Simulation summary

ordered ZnSe0.25S0.75 (space group P-43m), interstitial iron, ordered alloy by r2SCAN meta-GGA (remark: a lower state may be missing) => μ_Fe in the PAW sphere at defect charge state q = +1 2.71 μ_B, μ_Fe in the PAW sphere at defect charge state q = 0 2.23 μ_B